α-cristobalite SiO2(101) with 4.9 single silanols per nm², band of the torsion of OH bonded to Si (mixed with the torsion of OH bonded to B; one mode per cell) at the reacting site before the step B-O-H* + HfCl4 → B-O-HfCl3* + HCl (earlier: BCl3 binds at O-H and loses Cl as HCl, then H2O replaces the grafted group's Cl with OH, releasing HCl (twice)), 1.6 nm² cell by r²SCAN+rVV10 (remark: such values missed their lab check in r2SCAN+rVV10) → harmonic wavenumber 559 cm^-1